Calculated properties

[r²SCAN] Mo4Ti (0001) [#166], 18.1 Å thick layer: surface energy γ = 2.97 J/m^2
[MS-PBEl] WTa3Se8, neutral missing selenium atom (V_Se) (site 3 of 4) in a sheet, 36-site supercell (remark: doubtful: a label or description may not fit the structure that was computed): WF = 5.38 eV
[HSEsol] tetragonal Pt2Si, silicon-site lead (Pb_Si), 1 of 8 replaced: average DOS within approximately ±0.4 eV of the Fermi level = 0.220 states/eV per atom
[LDA] Ta2Se3Te [#187], selenium-site arsenic (As_Se) (site 3 of 3), 1 of 18 replaced: average DOS within approximately ±0.4 eV of the Fermi level = 0.760 states/eV per atom